First-principles data

Calculations on the (11-20) face of PoTi [P63/mmc, no. 194] (t_film = 7.4 Å) with LDA yield a γ_surf of 0.82 J m⁻².

With PBEsol, we obtain for bismuth at the copper position in CuH2O6Se2 [P21/c, no. 14] (1 out of 4) (remark: not the ground state) a calculated HOMO-LUMO gap of 0.000 eV.

With HSE06, we obtain for FeMnNi2 [C2, no. 5] a calculated band gap of 0.00 eV.

With WC, we obtain for the (010) surface of TaIr5 [Cmmm] (17.4 Å film) (remark: doubtful: it includes the strain energy of another functional's geometry) a γ_surf of 2.96 J m⁻².

With PBEsol, we obtain for the (110) face of Ag4HfSc [P4/mmm, no. 123] (t_film = 9.9 Å) a work function Φ of 4.36 eV.

Calculations on the (11-20) face of InRhSrZn [R3m, no. 160] (t_film = 8.8 Å) with HSE06 yield a calculated band gap of 0.00 eV.

Calculations on HfPd2Ag [P4/mmm] with PBEsol yield a DOS within ~0.2 eV of EF of 0.315 states/eV per atom, a Fermi-surface average of vF of 6.634 10⁵ m/s, a G_VRH of 54.86 GPa, a modulus of elasticity (Hill average) of 148.3 GPa, a stiffness matrix element C11 of 208.2 GPa and a stiffness matrix element C12 of 179.6 GPa.

With r²SCAN+rVV10, we obtain for a neutral Ti vacancy in CuTiO3 [P-1] (30-atom cell) a calculated HOMO-LUMO gap of 0.103 eV.